Crystal  Space group  Case  Theory  Remark  Result
tetragonal PbTiO3  P4mm  Zn on Ti's site  DD-RSH-CAM  may be too deep; a charge may not be stable  emission width at 300 K (electron capture at charge -1) 0.57 eV
gas-phase reaction Al(CH3CH(CH3)O)(CH3)2 + SiH3OSiOSiH3 → Al(Si(CH3)(OSiH3)2)(CH3CH(CH3)O)(CH3)  -  second reactant: a molecular model of a twofold Si, which is a silylene; surface modeled: silica  PW6B95-D3(BJ)//ωB97X-D3(BJ)  not checked against measurements; the new group bends back onto the metal, which a surface may not allow  reaction enthalpy at 298 K -135.9 kJ/mol
As substituting for S in free-standing monolayer 2H-WS$_2$  -  -  HSE06  not checked against measurements  formation energy when neutral (from solid As and α-S) 2.41 eV
a-InGaZnO (In:Ga:Zn = 1:3:6)  -  O atom (bonded to 2 Ga and 1 Zn; 3.38 Å from the defect) at interstitial H (charge -1; as a hydroxyl; nearest metals Zn at 2.4 Å, Zn at 2.5 Å, Ga at 2.8 Å, Ga at 2.9 Å and Zn at 2.9 Å)  r²SCAN  such values missed their lab check; a learned potential made the glass; it may ionize in a larger cell; metals trap two of the electrons, and in HSE06 such forms are almost never as stable as charge +1  quadrupole coupling C_Q of ¹⁷O 5.60 MHz; field-gradient asymmetry η 0.32
Ca–Bi pair (neutral atoms, isolated)  -  lowest electronic state found, head-on collision, vs. center-of-mass energy  scalar-relativistic ωB97M-V  not checked against measurements  distance of closest approach (at 300 eV) 0.904 Å; distance of closest approach (at 1000 eV) 0.649 Å; distance of closest approach (at 3000 eV) 0.4562 Å
rhodium aluminide  Pm$\bar{3}$m, #221  F$_\text{i}$  RPBE  not checked against measurements  formation energy relative to that of F's most stable site (extreme Rh-rich limit, where a native defect costs no energy) 1.35 eV; formation energy relative to that of F's most stable site (extreme Al-rich limit, where a native defect costs no energy) 2.58 eV; formation energy relative to that of F's most stable site (chemical potentials midway between their two extremes) 1.82 eV
CH$_2$CCH* → CHCCH* + H* on Mo(111)  -  -  harmonic transition-state theory on rev-vdW-DF2  this method missed its lab check on barriers  log10 of the forward rate constant in s⁻¹ (200 °C) 7.3; log10 of the forward rate constant in s⁻¹ (300 °C) 8.3; log10 of the forward rate constant in s⁻¹ (400 °C) 9.0; log10 of the backward rate constant in s⁻¹ (300 °C, per site at unit coverages) 6.5
amorphous InGaZnO$_4$ with a surface OH density of 6.9 nm⁻²  -  C atom (bonded to 3 H and N; one of 6 alike) of intact adsorbed SiH(NMe2)3, 0.86 nm⁻² coverage  r2SCAN+rVV10  one small patch, and a learned potential made the glass; the surface is metastable, as it has a lower form; at best metastable, as a reacted form is lower  shortest bond length C-H 1.09 Å; longest bond length C-H 1.10 Å; bond length C-N 1.47 Å; height above the adsorbate-free surface's top heavy atom 1.6 Å
hydroxylated m-ZrO$_2$($\bar{1}$11), bridging OH coverage 4.5 nm⁻²  -  reaction Hf(OtBu)4 → Hf(OtBu)3* + OtBu* (Hf(OtBu)4 = tetrakis(tert-butoxo)hafnium), 1.33 nm² supercell  rev-vdW-DF2//r2SCAN+rVV10  not checked against measurements  reaction energy (from the separated reactants to the adsorbed products) -1.37 eV
amorphous Al$_2$O$_3$ with a surface OH density of 7.2 nm⁻²  -  surface Al atom (bonded to 4 O, and to O of the adsorbate; 1.7 Å below the adsorbate-free surface's top heavy atom) beside reacted HCOOH (split into CHO2 (on Al) and H (on O)), 0.90 nm⁻² coverage  r2SCAN ΔSCF on r2SCAN+rVV10 geometries  one small patch, and a learned potential made the glass; the surface is metastable, as it has a lower form; its calibration, in a metal, may not carry over; other products may be lower  core-level Al 2p3/2 binding energy (from the vacuum level of the adsorbate-free surface, calibrated to one measured line) 79.78 eV
single Rh atom on suspended 1H-MoS$_2$ monolayer with a nearest opposite-face pair of S vacancies at 6% biaxial tension  -  -  HSE06+rVV10 on r2SCAN+rVV10 geometries  the same calculation in r2SCAN+rVV10 missed its lab check  binding energy (at its deepest site, against the free atom, positive if bound) 6.47 eV; energy relative to the free atom (at the transition state for passing through) -6.10 eV; energy relative to an adatom on the pristine sheet (at its deepest site) -3.53 eV; energy relative to an adatom on the pristine sheet (at the transition state for passing through) -3.15 eV
strained Si$_{0.75}$Ge$_{0.25}$(001)-(2×1):H, lattice-matched in plane to Si (strain −1.0%)  -  reaction SiH2(g) + H* → SiH3* (insertion in a surface bond) at a surface Si atom, 2.36 nm² surface cell  RPBE//r2SCAN+rVV10  not checked against measurements; a structure isn't fully relaxed; one random arrangement of the alloy  reaction energy (from the separated reactants to the product) -2.48 eV
rutile TiO2 with 2 Al for Ti and 1 O vacancy in 16 formula units  -  lowest arrangement found, (100) film at +1% biaxial strain, space group P1, the ideal rutile cell's axes  r2SCAN+rVV10  not checked against measurements; the rutile cell can't hold a distortion that may lower it; the cell is polar, so this may be a frozen ferroelectric's response; undoped rutile TiO2 comes out much too soft; includes local shifts around the defects  ionic polarization from formal charges 9.7 μC/cm²
polar Pca2₁ HfO$_2$ containing Al on 6.25% of cation sites together with compensating O-site vacancies on 1.56% of O sites  -  ε = -2% (biaxial), (001) film, Hf$_{30}$Al$_2$O$_{63}$ SQS supercell, uniform P reversal, oxygen moving across the cation planes via a Pbcm structure  r²SCAN  not checked against measurements  switching barrier 146.9 meV per formula unit; energy of the reversed state relative to the start, with the dopants left in place 14.8 meV per formula unit; spontaneous polarization (half the charge switched along c) 71.5 μC/cm²
the aqueous cleavage of the Si-Si bond of SiH(OH)-Si on an edge of a ten-atom cage cut from silicon and capped with H, as on a (100) face (a cluster model of silicon) by HF2⁻  -  3 further explicit waters, etchant at 1 mol/L, associative path  r2SCAN-D4/SMD//B3LYP-D4  this method missed its lab check; the change with temperature is unreliable; the vibrations don't confirm a saddle  log10 of the Eyring rate per bond in s⁻¹ (80 °C, 1 mol/L of etchant) 3.8
adlayer of Cp on Si-terminated C49-TiSi2(021) (axes a < c < b)  -  surface cell area 1.36 nm²  RPBE//rev-vdW-DF2  not checked against measurements; the surface itself rearranges  mean formation energy per adsorbate (3.7 per nm², against CH4(g) and H2(g)) 7.11 eV